DFT results

CaSbAsO6 (No. 162) | MACE-MPA-0 (machine-learned potential) | bulk modulus 108 GPa
GaVO4 (Cmmm), on the lattice of GaTaO4 | DFT (r2SCAN) | bulk modulus 121 GPa
Sn2Si4C5Ge (No. 25) | DFT (PBEsol) | bulk modulus 146 GPa
Ta2VSiC4 (No. 156) | DFT (r2SCAN) | bulk modulus 216 GPa
Ca2Cu2BiSb (No. 115) | DFT-LDA | bulk modulus 69 GPa
La4RuAg3 (No. 25) | DFT (r2SCAN) | bulk modulus 54 GPa
K2TeO2F4 (No. 87) | hybrid DFT (HSE06) | bulk modulus 17 GPa
CoPdNi6 (No. 187) | PET-OMat-S (machine-learned potential) | bulk modulus 194 GPa
Hf3VO8 (Pm) | PET-OMat-S (machine-learned potential) (remark: doubtful) | bulk modulus 120 GPa
Y2Zn2Cd (No. 127), using the Y2Zn2In cell parameters | DFT (r2SCAN) | bulk modulus 66 GPa
Sc4Sb2AsP (P-3m1) | DFT (PBEsol) | bulk modulus 84 GPa
Cd3Be2STe4 (Cm) | DFT (r2SCAN) | bulk modulus 49 GPa